DFT results

crystal; symmetry; theory; remark; theoretical density [g/cc]
BaYCuTeSe₂; Cmcm, No. 63; r²SCAN+rVV10; elastically unstable; 5.68
SrLaCuS3; Cmcm; r²SCAN; -; 4.49
Sr2VMoO6; Fmm2; r²SCAN+U; -; 5.68
PbTaSe₂; P-6m2, No. 187; r²SCAN; -; 9.68
Yb3Ni13B2; P6/mmm; r²SCAN; -; 9.69
skutterudite EuPt₄Ge₁₂; -; r²SCAN; -; 9.22
La2CoRu3; R-3m; r²SCAN; elastically unstable; 9.62
Ba₅Bi₂O₉(O₂); C2, No. 5; r²SCAN; -; 6.84
Ba₂Zn₃Al₄Ge; P-4m2, No. 115; r²SCAN; -; 4.83
MgSnO3; I4/mcm; r²SCAN; -; 5.38
CoPd5; Cmmm; r²SCAN; -; 11.3
Ba2Ca6Pt; Fm-3m; r²SCAN; -; 3.00